Crystal & Space group & Case & Method & Result & measured \\
\hline
Pb$_2$LuSbO$_6$ & #146 & - & r2SCAN, averaged at 300 K & average hole effective mass 1.64 m_0 & - \\
sodium palladium bismuth antimonide (Na$_8$PdBi$_7$Sb$_2$) & #6 & wavelength: 633, thickness: 10 & r2SCAN+rVV10 & a* (redness/greenness) 1; color coordinate b* 2; metric chroma (C*) 2; total solar absorptance of a smooth, flat surface 32 %; daylight transmittance at a film thickness of 10 nm 60 %; energy width of the hyperbolic regime 1.70 eV & - \\
PdSiAs & #198 & - & r²SCAN & density ρ 6.60 g/cm3; formation energy with respect to competing phases 231 meV/atom; cohesive energy E$_c$ 4.05 eV atom⁻¹; electronic DOS g(E$_F$) 0.66 per eV per atom & - \\
intermetallic Th$_2$Pd & #140 & - & r²SCAN & minimum plasma energy ħω_p over all directions 3.76 eV; maximum plasma frequency over all directions 3.82 eV; r.m.s. velocity on the Fermi surface 3.91 10⁵ m/s; resistivity scaling figure of merit ρ$_0$ × λ 14.4 10⁻¹⁶ Ω m²; ρλ along the best axis 14.2 10⁻¹⁶ Ω m²; ρλ along the worst axis 14.6 10⁻¹⁶ Ω m² & - \\
intermetallic LuIn$_3$ & #221 & - & anisotropic Eliashberg theory in PBEsol & superconducting transition temperature from anisotropic Eliashberg theory 0.4 K & superconducting temperature 0.2 K (AuCu3 type) \\
lanthanum magnesium indium telluride (LaMg$_2$InTe$_4$) & #160 & - & r2SCAN+rVV10 & formation enthalpy -1.06 eV atom⁻¹ & - \\
intermetallic ThCoIn$_5$ & #123 & - & PBE & net magnetic moment μ 0.00 μB/atom & - \\
strontium perrhenate & #14 & - & r2SCAN, of the electrons alone, at long wavelengths & index of refraction 1.616; birefringence Δn 0.017 & - \\